First-principles data

Within GGA-PBE, Sc4YN5 (C2/m) is found to have an E_form of -1.8 eV/atom.
AgAu2Sn (R3m) was studied in SevenNet-l3i5 (machine-learned potential), where its E_form equals 0.0 eV/atom.